{"compound": "4H-SiC:P (P63mc, [P] = 3.0×10²¹ cm⁻³, 6.25% of C sites)", "system": "neutral impurity under periodic boundary conditions, hexagonal-layer site surrounded by 4 Si, site-symmetry group 3m, cell held at the undoped r2SCAN lattice, without spin-orbit coupling", "method": "r2SCAN", "remark": "not checked against measurements; another form is close in energy, and other methods may prefer it; its carriers are neither clearly free nor bound", "calculated VBM-referenced mean energy of the in-gap impurity band (IB) [eV]": 2.05, "calculated bottom of the impurity band in the band gap, measured from the valence band maximum [eV]": 0.95, "calculated maximum energy of the in-gap impurity band (IB), referenced to Ev [eV]": 2.62, "electron occupancy of the impurity band in the bandgap [%]": 50, "in-gap IB weight on P [%]": 9, "weight of the in-gap impurity band on the neighbors of P [%]": 32}
{"compound": "Sb-substituted R3m InGaZnO4 (Ga-site fraction 6.25%, dopant density 7.7×10²⁰ cm⁻³)", "system": "gallium and zinc occupying different crystal layers, neutral dopant superlattice, r2SCAN cell parameters of the undoped host, SOC excluded", "method": "LAK on r2SCAN geometries", "remark": "not checked against measurements", "calculated VBM-referenced mean energy of the in-gap impurity band (IB) [eV]": 1.71, "calculated bottom of the impurity band in the band gap, measured from the valence band maximum [eV]": 1.39, "calculated maximum energy of the in-gap impurity band (IB), referenced to Ev [eV]": 1.78, "electron occupancy of the impurity band in the bandgap [%]": 100, "in-gap IB weight on Sb [%]": 30, "weight of the in-gap impurity band on the neighbors of Sb [%]": 44}